Simulation summary

At the transition-state theory on HSE06-D3(BJ)//r2SCAN+rVV10 level, the reaction N-H* + WCl5 → N-WCl4* + HCl at a full inhibitor layer of acetylacetone (enol) (bound by Hacac + NH2* → C5H7O2* + NH3; 3.4 per nm²), less one molecule per cell, on amorphous Si3N4 with 4.3 NH2 and 4.3 NH per nm² (1.16 nm² cell, gas at 10 Pa) (remark: not checked against measurements; from a constrained structure, not a true saddle; its edge-sharing tetrahedra may be unusually reactive; one patch of a glass that a learned potential made; the slab has a lower form; the true top may be higher; with estimated vibrations) shows an Arrhenius activation energy at 400 °C, relative to the adsorbed state of 1.92 eV, a log10[k(400 °C)/s⁻¹] for the adsorbed precursor state reacting of -1.1 and a log10 γ (γ = reaction probability per collision) at 400 °C of -7.7.

At the transition-state theory on optB88-vdW//r2SCAN+rVV10 level, the reaction HfCl4 → HfCl3* + Cl* at a full inhibitor layer of 2,2,6,6-tetramethyl-3,5-heptanedione (enol) (bound by Hthd → C11H19O2* + ½ H2; 1.3 per nm²), less one molecule per cell, on clean (110) surface of tungsten (at a gas pressure of 10 Pa, in a 1.48 nm² simulation cell) (remark: not checked against measurements; with estimated vibrations) shows an Arrhenius activation energy at 250 °C, relative to the adsorbed state of 0.29 eV, a log10[k(250 °C)/s⁻¹] for the adsorbed precursor state reacting of 10.3, a log10 of the reverse rate constant in s⁻¹ at 250 °C of 11.8 and a log10(r_fwd / s⁻¹) per site at 250 °C, reverse reaction neglected of 4.1.

According to transition-state theory on optB88-vdW//r2SCAN+rVV10, the reaction O-H* + SiMe3Cl → O-SiMe3* + HCl (SiMe3Cl = chlorotrimethylsilane) on model SiOCH: methylated a-SiO₂, 2.8 Si-CH₃ nm⁻², 1.4 OH nm⁻² (at a gas pressure of 10 Pa, in a 1.45 nm² simulation cell) (remark: r2SCAN+rVV10 missed its lab check on sticking probabilities; one patch of a glass that a learned potential made; the slab may have a lower form) has an Arrhenius activation energy at 250 °C, relative to the adsorbed state of 1.33 eV, a log10[k(250 °C)/s⁻¹] for the adsorbed precursor state reacting of -1.1, a log10 of the reverse rate constant in s⁻¹ at 250 °C of -2.3 and a log10 γ (γ = reaction probability per collision) at 250 °C of -10.9.

At the transition-state theory on optB88-vdW//r2SCAN+rVV10 level, the reaction Ru(dmbd)(CO)3 → Ru(dmbd)(CO)2* + CO* (Ru(dmbd)(CO)3 = tricarbonyl(2,3-dimethylbutadiene)ruthenium) at a full inhibitor layer of butanal (bound by butanal → C4H7O* + ½ H2; 3.8 per nm²) on bare Ru(0001) (1.57 nm² cell, gas at 10 Pa) (remark: not checked against measurements; an unconfirmed saddle; the inhibitors move aside, over an unknown barrier; the top may be a constrained point on the way into the layer; with estimated vibrations) shows an Arrhenius activation energy at 250 °C, relative to the adsorbed state of 1.23 eV, a log10[k(250 °C)/s⁻¹] for the adsorbed precursor state reacting of -0.1, a log10 of the reverse rate constant in s⁻¹ at 250 °C of -0.9 and a log10(r_fwd / s⁻¹) per site at 250 °C, reverse reaction neglected of -8.3.

At the transition-state theory on ωB97M-V//r2SCAN+rVV10 level, the reaction O-H* + HfCp(NMe2)3 → O-Hf(C5H5)(NMe2)2* + HNMe2 (HfCp(NMe2)3 = (cyclopentadienyl)tris(dimethylamido)hafnium) at a full inhibitor layer of ethanol (bound by EtOH + OH* → C2H5O* + H2O; 5.9 per nm²), less one molecule per cell, on a-HfO₂ with a surface OH coverage of 6.7 per nm² (at a gas pressure of 10 Pa, in a 1.19 nm² simulation cell) (remark: not checked against measurements; one patch of a glass that a learned potential made; with estimated vibrations) shows an Arrhenius activation energy at 250 °C, relative to the adsorbed state of 2.07 eV, a log10[k(250 °C)/s⁻¹] for the adsorbed precursor state reacting of -11.9 and a log10 γ (γ = reaction probability per collision) at 250 °C of -23.2.

According to transition-state theory on rev-vdW-DF2//r2SCAN+rVV10, the reaction RuCp2 → C10H9Ru* + H* (by C-H scission, on the surface's metal atoms; RuCp2 = bis(cyclopentadienyl)ruthenium) at a full inhibitor layer of acetic acid (bound by AcOH → C2H3O2* + ½ H2; 5.6 per nm²), less one molecule per cell, on TiN (100), bare (at a gas pressure of 10 Pa, in a 1.78 nm² simulation cell) (remark: not checked against measurements; from a constrained structure, not a true saddle; with estimated vibrations) has an Arrhenius activation energy at 250 °C, relative to the adsorbed state of 1.40 eV, a log10[k(250 °C)/s⁻¹] for the adsorbed precursor state reacting of -0.7 and a log10 γ (γ = reaction probability per collision) at 250 °C of -10.1.

At the transition-state theory on HSE06-D3(BJ)//r2SCAN+rVV10 level, the reaction [C2H5O]* + Mo(cht)(CO)3 → [C2H5O]Mo(cht)(CO)2* + CO (Mo(cht)(CO)3 = tricarbonyl(cycloheptatriene)molybdenum) at a full inhibitor layer of ethanol (bound by EtOH + OH* → C2H5O* + H2O; 5.4 per nm²) on a-Al₂O₃ with a surface OH coverage of 7.2 per nm² (at a gas pressure of 10 Pa, in a 1.11 nm² simulation cell) (remark: not checked against measurements; a spectator ligand has slipped on or left its metal; an unconfirmed saddle; one patch of a glass that a learned potential made; the slab has a lower form; with estimated vibrations) shows an Arrhenius activation energy at 250 °C, relative to the adsorbed state of 2.53 eV, a log10[k(250 °C)/s⁻¹] for the adsorbed precursor state reacting of -12.6, a log10 of the reverse rate constant in s⁻¹ at 250 °C of 7.2 and a log10 γ (γ = reaction probability per collision) at 250 °C of -25.2.